Simulation summary

Q: What does r²SCAN+rVV10 give for initially clean Cu2O(111) with 9.7 adsorbed HBr molecules per nm² (cell area 1.24 nm²) (remark: a rebuilt layer, which a real surface needn't reach; from a provisional projection)?
A: The pre-modification mean ICOHP of the back bonds to Cu that survive, at surface O that becomes bonded to 1 added H is -3.25 eV and the average O-Cu back-bond ICOHP after surface modification (unbroken bonds, surface O with 1 added H) is -2.51 eV.